DFT results

Calculations on Mn4AgO8 (space group R-3m) with MS2 (remark: doubtful: it includes the strain energy of another functional's geometry) yield an enthalpy of formation of -1.75 eV/atom.
Calculations on SnSi2Ge3 (space group P3m1) with PBE yield a volume of 24.5 Å³ per atom.
Calculations on NiCoPt2 (space group P2/m) with PBEsol yield a net magnetization of 0.79 μ_B/atom.
Calculations on GeSiC2 (space group P3m1) with HSE06@PBE yield a calculated energy band gap of 2.20 eV.